compound, symmetry, functional, remark, energy of mixing from Ba4SbI5 and Ba4SbCl5 in the C2/m structure [meV/atom]
Ba4SbI2Cl3, Cm, r²SCAN, doubtful: the cell and its end members may not have kept one structure, 21.87
Ba4SbI4Cl, No. 71, GGA-PBEsol, doubtful: the cell and its end members may not have kept one structure, 13.61